Q: What does r²SCAN give for H at the Σ5 (310)[001] symmetric tilt grain boundary in bcc Mo (solute in interstitial positions, 6.37 per nm² of boundary area)?
A: The closest H-Mo approach is 1.97 Å, the Bader partial charge on the H solute is -0.44 e and the expansion normal to the boundary relative to the clean boundary is 0.06 Å.